First-principles data

Q: What does HSE06 give for tetragonal ZnCd<sub>2</sub>Mg<sub>3</sub>Te<sub>6</sub> [P-4m2] ([001] axis strained uniaxially by +0.5%)?
A: The calculated E<sub>g</sub> is 2.3 eV.